Calculated properties

## Pb2ZrTiO6 [I4mm], neutral O vacancy (next to 1 Ti), 30-atom cell
LDA results
calculated widest band gap in the vicinity of the Fermi level: 1.131 eV
calculated E_LUMO − E_HOMO: 0.000 eV

## CsAgF3 [I4/mcm, tetragonal], Ba_Cs, site fraction 1/6
r²SCAN results
lattice constant a: 6.322 Å
lattice parameter c: 8.738 Å
average nearest-neighbor distance at the 12-coordinate dopant site: 2.957 Å
ΔV/V (per-atom volumes): -0.593 %

## SnSi5C3Ge3 [Cm, monoclinic]
r²SCAN results
heat of formation: 0.3 eV per atom

## orthorhombic Ni3Sn2, (100) face, 3.5 Å thin film
MACE-MPA-0 (machine-learned potential) results
surface energy per unit area: 1.1 J/m²